HSE06+BSE run on Rb₂CaThO₄ (P2/m, no. 10), +3.6% (010) biaxial strain finished: BSE refractive index at 589 nm = 1.963
PET-OMat-S (machine-learned potential) run on FeCu4S4 (I-42m) (remark: without LO-TO splitting) finished: maximum zone-center phonon frequency (no LO-TO splitting) = 329 cm^-1
PBEsol run on Ti₂S (P6₃/mmc, no. 194) (remark: without LO-TO splitting) finished: maximum zone-center phonon frequency (no LO-TO splitting) = 371 cm^-1
PET-MAD-S 1.6 (machine-learned potential) run on Ba₂AgAuSb₂ (Pc, no. 7) finished: bulk modulus B = 46 GPa
PBEsol run on tungsten monosulfide (I4₁md, no. 109), in the NbS lattice finished: density of states within about 0.2 eV of the Fermi energy = 0.760 states/eV per atom, Fermi-surface average of vF = 4.149 10⁵ m/s, directionally averaged bare plasma frequency = 5.354 eV, free-carrier plasma energy in the ab plane = 5.984 eV, bare c-axis plasma frequency ωp,c = 3.794 eV, orientationally averaged ρλ figure of merit = 8.232 10⁻¹⁶ Ω m²
r2SCAN+D3(BJ) run on LaFBr₂ (P6₃/mmc, no. 194), +1.5% uniaxial deformation along [11-20], cell otherwise fixed finished: lowest zone-centre optic mode frequency (negative when imaginary) = 16.45 cm^-1
MACE-MPA-0 (machine-learned potential) run on Na2TlTaSe4 (I-42m) finished: E_form = -0.9 eV per atom
rev-vdW-DF2 run on Nb₃Pd (Cmmm, no. 65) finished: density of states within about 0.2 eV of the Fermi energy = 0.850 states/eV per atom, Fermi-surface average of vF = 4.538 10⁵ m/s
HISS run on NbCoMo₄ (Cmm2, no. 35), +2.4% (001) biaxial strain finished: mean atomic volume = 15 Å³ per atom
r2SCAN run on FePdCu2 (P4mm), +1% uniaxial strain along [100] finished: theoretical bandgap energy = 0.0 eV
PBEsol run on BaSrBeAs₂ (Cmc2₁, no. 36) finished: VRH shear modulus G = 24.84 GPa, Hill-averaged Young's modulus = 62.08 GPa, VRH Poisson's ratio = 0.249, longitudinal wave velocity of the polycrystalline aggregate = 4.027 km s⁻¹, vt (polycrystal) = 2.326 km s⁻¹, ΘD (elastic) = 253.9 K
N12 run on Sc₂InYN₄ (P2/m, no. 10) (remark: doubtful) finished: static k value = 60
PET-OMat-S (machine-learned potential) run on ZnSn₄SeTe₄ (I4mm, no. 107) finished: lowest zone-centre optic mode frequency (negative when imaginary) = -81.51 cm^-1
r2SCAN run on ScYInGa (P4mm) finished: electron-phonon resistivity at 300 K = 38 μΩ-cm
WC run on Ca₆Te₂Se₃ (C2/m, no. 12) finished: theoretical bandgap energy = 0.3 eV
PBEsol run on Zn₂SnSiO₆ (R3, no. 146) finished: static k value = 18
r2SCAN run on Hf₂Zr₃NbN₆ (P-62m, no. 189) finished: phonon-induced electrical resistivity parallel to the basal plane at room temperature = 56.86 μΩ-cm, ρc (phonon-limited, 300 K) = 11.17 μΩ-cm, total EPC strength λ = 0.482, mean free path le of conduction electrons at room temperature = 5.733 nm
PBEsol run on niobium diarsenide (C2/m, no. 12), -3% (100) biaxial strain finished: lowest zone-centre optic mode frequency (negative when imaginary) = 124.9 cm^-1
SevenNet-0 (machine-learned potential) run on NbMo₂ (Fd-3m, no. 227) finished: E_form = -0.1 eV per atom
r2SCAN+D3(BJ) run on BaSb₂As₂O₁₁ (R-3m, no. 166) finished: theoretical min. direct gap = 1.902 eV
r2SCAN run on La3ScO (Pm-3m) (remark: without LO-TO splitting) finished: maximum zone-center phonon frequency (no LO-TO splitting) = 293 cm^-1
PET-OMat-S (machine-learned potential) run on MgCu2GeTe4 (I-42m) finished: E_form = -0.3 eV per atom
PBEsol run on Ru₄Al₃Sn (Pmmm, no. 47) (remark: without LO-TO splitting) finished: maximum zone-center phonon frequency (no LO-TO splitting) = 350 cm^-1
PBEsol+D3(BJ) run on CsRb2As (Fm-3m) finished: direction-averaged hole mass mh (harmonic mean) = 0.703 m0, VRH shear modulus G = 9.89 GPa, Hill-averaged Young's modulus = 25.03 GPa, c11 = 24.08 GPa, c12 = 14.63 GPa